At the PBE level, a sheet of CdPbSn2Cl8 shows an energy of mixing from PbSnCl4 and CdSnCl4 as such sheets of 1.527 meV/atom.